DFT results

GaAsP2Te6 (P21, monoclinic) by SCAN (remark: doubtful: it includes the strain energy of another functional's geometry) → E_f 0.12 eV per atom
AlBNAs (R3m, rhombohedral) by PBEsol → bulk modulus B 153 GPa
PbReS2Se2 (P3m1) by LDA → DOS near E_F (about ±0.2 eV) 0.797 states/eV per atom
AuAg3In4 (P3m1), +2.4% uniaxial strain along [0001] by PBEsol → DOS near E_F (about ±0.2 eV) 0.307 states/eV per atom, elastic strain energy 2.647 meV per atom, uniaxial stress (tension positive) 1.352 GPa
AlSiGeTaO8 (I-4m2, tetragonal), biaxially strained by -0.5% in the (001) plane by HSE06@PBE → theoretical lowest direct band-gap energy E_dir 6.024 eV
Y2Zr2O7 (Fd-3m), -1.6% biaxial strain in the (001) plane by PBEsol → elastic strain energy 7.379 meV per atom, average in-plane stress (σ_xx + σ_yy)/2 (tensile > 0) -5.798 GPa
PbSi3C2Ge2 (P3m1, trigonal) by PBEsol → calculated density 5.487 g/cm^3, mean NN distance 2.080 Å, unit cell dimension a 3.637 Å, length of lattice vector c 12.17 Å, average nearest-neighbor distance at the 3-coordinate Pb site 2.269 Å
CuGaW2O8 (P2, monoclinic) by PBEsol → unit cell dimension a 4.598 Å, b-axis length 5.635 Å, length of lattice vector c 4.923 Å, calculated density 8.188 g/cm^3, mean NN distance 1.883 Å, lattice parameter β (conventional cell) 90.68 deg
3C-silicon carbide (F-43m, cubic) by LDA → theoretical energy band gap 1.31 eV [experiment: band gap 2.36 eV (3C, approximate)]
GeSiO4 (P-421m, tetragonal) by PBE (remark: without LO-TO splitting) → maximum zone-center phonon frequency (no LO-TO splitting) 847 cm⁻¹
MnAl2Te4 (I-42m, tetragonal), +5.4% [001]/[100] shear strain by PBE → electron effective mass 0.72 mₑ
SrLuAl4Ge4 (P2/m, monoclinic), biaxially strained by +1.6% in the (001) plane by PBE (remark: doubtful) → elastic strain energy 4.036 meV per atom
Hf2TiMoSi2 (P21/m, monoclinic) by MACE-MPA-0 (machine-learned potential) (remark: without LO-TO splitting) → maximum zone-center phonon frequency (no LO-TO splitting) 352 cm⁻¹
Ag6Cu6Sn3Sb (Pmm2, orthorhombic), biaxially strained by -1.5% in the (001) plane by PBEsol → mean atomic volume 16.2 Å3/atom
Zr2Al3C4 (P63/mmc), +2% uniaxial strain along [11-20] by MACE-MPA-0 (machine-learned potential) → elastic strain energy 4.854 meV per atom, uniaxial stress (tension positive) 6.283 GPa
Nb4W3Mo (Pm), -3% biaxial strain in the (001) plane by r²SCAN → DOS near E_F (about ±0.2 eV) 0.559 states/eV per atom, elastic strain energy 26.78 meV per atom, average in-plane stress (σ_xx + σ_yy)/2 (tensile > 0) -9.136 GPa